First-principles data

According to r²SCAN+rVV10, Th5AuSiAs3 [Imm2] has a density of 9.80 g/cm^3, an energy relative to competing phases of 28 meV/atom, a cohesive energy of the solid of 6.18 eV/atom and a DOS at E<sub>F</sub> of 0.56 per eV per atom.